Calculated properties

With LC-ωPBE-D3(BJ)/SMD//B3LYP-D4, we obtain for the aqueous cleavage of the Si-O bond of SiF3-OSiH3 (a cluster model of SiO2) by water (helped by ethylenediamine) (3 further explicit waters, etchant at 1 mol/L, associative path) (remark: this method missed its lab check; the change with temperature is unreliable; another path, with a much lower barrier, may be taken instead) a lg(k/s⁻¹) per bond from Eyring theory at 80 °C and c(etchant) = 1 mol/L of 6.7.
Calculations on the wet-etch step in which HF and H3O⁺ in water jointly break the In-N bond of the InN cluster model In(OH)F(H2O)-NHIn(OH)2(H2O) (3 further explicit waters, etchant at 1 mol/L, its parts already together, a path on which the metal first binds the new group) with r2SCAN-D4/SMD//B3LYP-D4 (remark: this method missed its lab check; the change with temperature is unreliable; the metal has fewer neighbors than in many solids, so may react far more easily than its film; the metal may hold too few waters; ωB97M-V's barriers on metals are below measured ones; forms with a further bridge, which can be much lower, were left out) yield a log₁₀(k_TST/s⁻¹) per bond (80 °C, [preassociated etchant] = 1 M) of 1.0.
Calculations on the aqueous oxidation of the Si-Si bond of SiH2(OH)-Si(SiH3)2GeH3 (a cluster model of SiGe) by H2O2 (3 further explicit waters, etchant at 1 mol/L, multistep oxidation) with LC-ωPBE-D3(BJ)/SMD//B3LYP-D4 (remark: this method missed its lab check; the change with temperature is unreliable) yield a lg(k/s⁻¹) per bond from Eyring theory at 80 °C and c(etchant) = 1 mol/L of -4.7.
With r2SCAN-D4/SMD//B3LYP-D4, we obtain for the aluminum silicate model compound Si(OH)3-OAl(OH)2(H2O) undergoing Si–O cleavage by H3PO4 in aqueous medium (3 further explicit waters, etchant at 1 mol/L, associative path) (remark: this method missed its lab check; the change with temperature is unreliable; the metal has fewer neighbors than in many solids, so may react far more easily than its film; the metal may hold too few waters; forms with a further bridge, which can be much lower, were left out) a lg(k/s⁻¹) per bond from Eyring theory at 80 °C and c(etchant) = 1 mol/L of 4.7 and a lg(k/s⁻¹) per bond from Eyring theory at 160 °C and c(etchant) = 1 mol/L of 5.4.
With ωB97M-V/C-PCM//B3LYP-D4, we obtain for aqueous-phase scission of the silicon–germanium bond in Si(GeH3)(OH)2-GeH3 (a molecular model for SiGe) by NH3 (3 further explicit waters, etchant at 1 mol/L, associative path) (remark: this method missed its lab check; the change with temperature is unreliable; ωB97M-V's barriers for Ge and SiGe are far above those from measured etch rates) a lg(k/s⁻¹) per bond from Eyring theory at 80 °C and c(etchant) = 1 mol/L of 0.6.
Calculations on Ge-Si bond oxidation in an aqueous medium with HO2⁻ as the oxidant (SiGe represented by a GeH(GeH3)(SiH3)-SiH3 cluster) (3 further explicit waters, etchant at 1 mol/L, multistep oxidation) with LC-ωPBE-D3(BJ)/SMD//B3LYP-D4 (remark: this method missed its lab check; the change with temperature is unreliable; ωB97M-V's barriers for Ge and SiGe are far above those from measured etch rates) yield a lg(k/s⁻¹) per bond from Eyring theory at 80 °C and c(etchant) = 1 mol/L of -1.4.
With LC-ωPBE-D3(BJ)/SMD//B3LYP-D4, we obtain for aqueous Ge–Ge bond scission in the Ge model cluster GeH2(GeH3)–GeH3 by HCl (3 further explicit waters, etchant at 1 mol/L, its parts already together, direct path with no adduct) (remark: this method missed its lab check; the change with temperature is unreliable; ωB97M-V's barriers for Ge and SiGe are far above those from measured etch rates) a log₁₀(k_TST/s⁻¹) per bond (80 °C, [preassociated etchant] = 1 M) of -10.6.
With ωB97M-V/C-PCM//B3LYP-D4, we obtain for Si-Si bond cleavage in SiF3-SiH3 (a cluster model of silicon) by OH⁻ in aqueous solution (3 further explicit waters, etchant at 1 mol/L, associative path) (remark: this method missed its lab check; the change with temperature is unreliable) a lg(k/s⁻¹) per bond from Eyring theory at 80 °C and c(etchant) = 1 mol/L of 2.9.